DFT results

NaInSe2 (space group I-42d, No. 122); PBEsol; ε∞ (isotropic average): 5.453; n∞ (orientational average): 2.335